Within r2SCAN meta-GGA, Ga on Ni's site at the antiphase boundary on (110) in NiAl [Pm-3m] (with a shift of 1/2[1-11], after sliding sideways from the ideal structure) is found to have a nearest-neighbor distance of Ga on the site nearest the fault plane of 2.484 Å, a net atomic charge of Ga from Bader analysis, far from the fault of -1.26 e, a nearest-neighbor distance of Ga far from the fault of 2.576 Å and a ΔV_rel at a site remote from the fault plane of 6.3 Å^3. Substitutional Ga on the Ge site at the 90° Shockley partial dislocation in Ge [Fd-3m] (Burgers vector 1/6⟨112⟩, line along ⟨110⟩, glide plane (111), core structure: glide set, with the double-period reconstruction, one defect per 16.1 Å of line) was studied in r2SCAN meta-GGA, where its nearest-neighbor distance of Ga at the dislocation core, charge state -1 equals 2.46 Å, its Loewdin partial charge of the gallium atom at the dislocation core, for overall defect charge -1 equals -0.10 e, its distance r from the core center, most stable site, charge state -1 equals 4.3 Å and its excess Voronoi volume of its most stable site in the clean dislocation core, for charge state -1 equals 7.2 %. Ga substituting for As at the core of the Ga-core 30° Shockley partial of GaAs [F-43m] (Burgers vector 1/6⟨112⟩, line along ⟨110⟩, glide plane (111), core structure: glide set, with its core atoms paired along the line, one defect per 16.0 Å of line) was studied in r2SCAN meta-GGA, where its nearest-neighbor distance of Ga at the dislocation core, charge state 0 equals 2.39 Å, its Loewdin partial charge of the gallium atom at the dislocation core, for overall defect charge 0 equals -0.24 e, its distance r from the core center, most stable site, charge state 0 equals 2.2 Å and its excess Voronoi volume of its most stable site in the clean dislocation core, for charge state 0 equals 0.6 %. Within r2SCAN meta-GGA, substitutional Ga on the Si site at the 90° Shockley partial dislocation in Si [Fd-3m] (Burgers vector 1/6⟨112⟩, line along ⟨110⟩, glide plane (111), core structure: glide set, with the single-period reconstruction, one defect per 15.4 Å of line) is found to have a distance between gallium and its closest atom in the bulk, charge -1 of 2.38 Å and a Löwdin partial charge of Ga in the bulk for the -1 charge state of -0.26 e. Gallium replacing aluminum at the pure edge (1/2)⟨110⟩ dislocation in Al [Fm-3m] (b = 1/2⟨110⟩, line direction ⟨112⟩, slip plane (111), defect spacing of 9.8 Å along the line) was studied in DFT (PBEsol), where its nearest-neighbor distance of Ga in the bulk equals 2.85 Å and its net charge on the gallium atom from Löwdin population analysis, in the bulk equals -0.24 e. Gallium on the aluminum sublattice at a threading edge dislocation with b = 1/3⟨11-20⟩ in AlN [P63mc] (Burgers vector 1/3⟨11-20⟩, line along [0001], glide plane (1-100), core structure: 4 ring, one defect per 10.0 Å of line) was studied in r2SCAN meta-GGA, where its distance between gallium and its closest atom in the bulk, charge 0 equals 1.94 Å, its Löwdin partial charge of Ga in the bulk for the 0 charge state equals 0.85 e and its relaxation volume in the bulk, charge state 0 equals 1.9 Å^3.